Simulation summary

compound; symmetry; method; result; measured
orthorhombic ScZr2N3; Immm, No. 71; r2SCAN; "elongation of the equilibrium crystal shape 1.02; flatness of the minimum-surface-energy crystal shape 1.003; mean specific surface energy of the Wulff polyhedron 1.57 J/m^2; nanoparticle formation energy (size 5 nm) -1.880 eV atom⁻¹; Wulff shape sphericity Ψ 0.81"; -
marcasite LiO2; Pnnm; r2SCAN; "elongation of the equilibrium crystal shape 1.634; flatness of the minimum-surface-energy crystal shape 1.48; relative area of the most exposed facet family in the Wulff construction 80 %; mean specific surface energy of the Wulff polyhedron 0.31 J/m^2; nanoparticle formation energy (size 5 nm) -0.959 eV atom⁻¹; Wulff shape sphericity Ψ 0.75"; -
monoclinic zirconium tritelluride; P21/m, No. 11; r²SCAN+rVV10; "elongation of the equilibrium crystal shape 1.88; flatness of the minimum-surface-energy crystal shape 1.655; relative area of the most exposed facet family in the Wulff construction 43 %; mean specific surface energy of the Wulff polyhedron 0.33 J/m^2; nanoparticle formation energy (size 5 nm) -0.740 eV atom⁻¹; Wulff shape sphericity Ψ 0.80"; -
hexagonal Ti3Se3S; P63/m, No. 176; r²SCAN+rVV10; "elongation of the equilibrium crystal shape 1; flatness of the minimum-surface-energy crystal shape 1.022; mean specific surface energy of the Wulff polyhedron 0.91 J/m^2; nanoparticle formation energy (size 5 nm) -1.333 eV atom⁻¹; Wulff shape sphericity Ψ 0.96"; -
trigonal Mg2ZrRh3; P-3m1, No. 164; r2SCAN; "elongation of the equilibrium crystal shape 1.02; flatness of the minimum-surface-energy crystal shape 1; mean specific surface energy of the Wulff polyhedron 1.896 J/m^2; nanoparticle formation energy (size 5 nm) -0.522 eV atom⁻¹; Wulff shape sphericity Ψ 0.95"; -
NbMn2 Laves phase; -; r2SCAN; "elongation of the equilibrium crystal shape 1.12; flatness of the minimum-surface-energy crystal shape 1; relative area of the most exposed facet family in the Wulff construction 39.8 %; mean specific surface energy of the Wulff polyhedron 2.31 J/m^2; nanoparticle formation energy (size 5 nm) 0.206 eV atom⁻¹; Wulff shape sphericity Ψ 0.97"; -
zinc-blende ZnTe; -; r²SCAN+rVV10; "elongation of the equilibrium crystal shape 1; flatness of the minimum-surface-energy crystal shape 1; relative area of the most exposed facet family in the Wulff construction 98 %; mean specific surface energy of the Wulff polyhedron 0.447 J/m^2; nanoparticle formation energy (size 5 nm) -0.431 eV atom⁻¹; Wulff shape sphericity Ψ 0.91"; surface energy = 0.56 J/m² ((110) face, fracture energy, fracture experiments)
monoclinic SrBi2; C2/m, No. 12; r²SCAN+rVV10; "elongation of the equilibrium crystal shape 1.3; flatness of the minimum-surface-energy crystal shape 1.065; relative area of the most exposed facet family in the Wulff construction 25 %; mean specific surface energy of the Wulff polyhedron 0.45 J/m^2; nanoparticle formation energy (size 5 nm) -0.475 eV atom⁻¹; Wulff shape sphericity Ψ 0.91"; -
hexagonal Y6MnBi2; P-62m, No. 189; r2SCAN; "elongation of the equilibrium crystal shape 1.2; flatness of the minimum-surface-energy crystal shape 1; relative area of the most exposed facet family in the Wulff construction 40 %; mean specific surface energy of the Wulff polyhedron 0.97 J/m^2; nanoparticle formation energy (size 5 nm) -0.356 eV atom⁻¹; Wulff shape sphericity Ψ 0.95"; -
FeAsTe; P21/c; r²SCAN+rVV10; "elongation of the equilibrium crystal shape 1.025; flatness of the minimum-surface-energy crystal shape 1.18; relative area of the most exposed facet family in the Wulff construction 27 %; mean specific surface energy of the Wulff polyhedron 1.30 J/m^2; nanoparticle formation energy (size 5 nm) 0.033 eV atom⁻¹; Wulff shape sphericity Ψ 0.91"; -
hexagonal Ru5Ir; P-62m, No. 189; r2SCAN; "elongation of the equilibrium crystal shape 1; flatness of the minimum-surface-energy crystal shape 1.07; relative area of the most exposed facet family in the Wulff construction 43 %; mean specific surface energy of the Wulff polyhedron 3.159 J/m^2; nanoparticle formation energy (size 5 nm) 0.298 eV atom⁻¹; Wulff shape sphericity Ψ 0.96"; -
tetragonal CaCu4P2; P42/mnm, No. 136; r²SCAN+rVV10; "elongation of the equilibrium crystal shape 1; flatness of the minimum-surface-energy crystal shape 1.04; mean specific surface energy of the Wulff polyhedron 1.273 J/m^2; nanoparticle formation energy (size 5 nm) -0.379 eV atom⁻¹; Wulff shape sphericity Ψ 0.95"; -